crystal & symmetry & functional & remark & effective mass of electrons [m₀] \\
\hline
ordered Ba0.25Sr0.5Ca0.25Se0.75S0.25 & No. 6 & AM05 & doubtful & 0.40 \\
ordered MgSe0.125Te0.875 & No. 156 & DFT (r2SCAN) & - & 0.29 \\
RbRhSe2 & No. 166 & vdW-DF3-opt2 & - & 0.27 \\
MgPb2SSe2 & No. 36 & SCAN & - & 0.22 \\
HfPt2S6 & No. 12 & DFT (r2SCAN) & doubtful & 0.81 \\
SrMgS2O8 & No. 164 & MS-B86bl & - & 0.52 \\
CdZn3Se2Te2 & R3m & DFT (r2SCAN) & - & 0.11 \\
AgAlTe2 & No. 156 & hybrid DFT (HSE06) & - & 0.22 \\
InAsO4 & No. 88 & AK13 & - & 0.28 \\
Sc3Tl2InS6 & No. 12 & r2SCAN+rVV10 & doubtful & 0.83 \\
Na2Tl3Br5 & C2/m & DFT-PBEsol & doubtful & 0.45 \\
Mg6SnO8 & No. 225 & DFT (r2SCAN) & - & 0.36 \\
Sb2O2S & Pnnm & OFR2 & - & 0.22 \\
Y2ZnGeN4 & No. 82 & DFT (r2SCAN) & - & 0.43 \\
GaAl2B2N5 & No. 8 & DFT (r2SCAN) & doubtful & 0.43 \\
KRhSe2 & No. 166 & TM & - & 0.31 \\
AgMnInSe3 & No. 1 & hybrid DFT (HSE06) & - & 0.16 \\
ordered Mg0.4Zn0.6O & No. 44 & DFT (r2SCAN) & - & 0.28 \\
Zn2Cd5Te7 & No. 44 & DFT (r2SCAN) & - & 0.10 \\
Rb2MgCdF6 & Fm-3m & DFT (LDA) & - & 0.49 \\
K2CaZnSTe2 & No. 8 & DFT-PBEsol & - & 0.25 \\
RaAs2O6 & No. 162 & r2SCAN+D3(BJ) & - & 0.41 \\
ordered Cs0.5Na0.5InO & No. 8 & DFT-PBEsol & - & 0.41 \\
Cs2AcLaTeS3 & No. 6 & BLYP & doubtful & 0.66 \\